[r2SCAN+rVV10 with HSE06 band edges] tetragonal ordered AlSb0.5As0.5 (P-4m2), point defect Ge_As, an ordered alloy (remark: this method missed its lab check): highest stable charge state = 0.00 e, lowest stable charge state q = -1 e
[HSE06 hybrid DFT] AlSb (F-43m), Ir on Al's site: highest stable charge state = 1 e, lowest stable charge state q = -2 e